When the (0 1 2) face of MoRhSi in Pnma, no. 62 is calculated with r2SCAN meta-GGA, the work function Φ is 4.54 eV. When the (1 0 1) face of RuIr2 in Immm, no. 71 is calculated with r2SCAN meta-GGA, the work function Φ is 5.37 eV. When the (10-10) face of YHf2N3 in P63mc, no. 186 is calculated with r2SCAN meta-GGA, the work function Φ is 2.85 eV. We ran r2SCAN meta-GGA on the (1 1 2) face of ErPt2Si2 in P4/nmm, no. 129 and found that its work function Φ is 4.32 eV. We ran r2SCAN meta-GGA on the (100) surface of Sc3AgN in I4/mcm and found that its work function Φ is 2.81 eV. When the (10-11) face of Na6PdPb2 in R-3m, no. 166 is calculated with r2SCAN meta-GGA, the work function Φ is 2.59 eV. When the (3 2 1) face of Zr4TaAl3 in I4/mcm, no. 140 is calculated with DFT (PBEsol), the work function Φ is 4.01 eV. We ran r2SCAN meta-GGA on the (010) surface of La2MgCo2 in Cmmm and found that its work function Φ is 3.25 eV. We ran r2SCAN meta-GGA on the (1 1 0) face of half-Heusler ZrIrAs in F-43m, no. 216 and found that its work function Φ is 3.83 eV. When the (0 0 1) face of BaPd5Sn3 in Cmcm, no. 63 is calculated with r2SCAN meta-GGA, the work function Φ is 3.01 eV. When the (10-11) face of IrB3 in P63/mmc, no. 194 is calculated with r2SCAN meta-GGA, the work function Φ is 5.07 eV. When the (1 0 0) face of Hg in Pm-3m, no. 221 is calculated with r2SCAN meta-GGA, the work function Φ is 4.13 eV. When Hg (solid, R-3m) is measured, the work function is 4.43 eV (polycrystal, 173 K).